Calculations on a Ga atom (neighbours O at 1.81, 1.81, 1.83 and 1.88 Å; nearest metal Zn at 2.93 Å; 2.37 Å from the defect) at interstitial H (charge +1; as a hydroxyl; nearest metals Ga at 2.4 Å, Ga at 2.5 Å, Ga at 2.5 Å, Zn at 2.6 Å and Zn at 2.7 Å) in amorphous gallium-zinc oxide (1:1 Ga:Zn) with HSE06 ΔSCF on r²SCAN geometries (remark: not checked against measurements; a learned potential made the glass; without the cell's charged background, about 0.2 eV higher per unit of positive charge) yield a Ga 2p binding energy relative to the average for gallium in the defect-free film of 0.47 eV.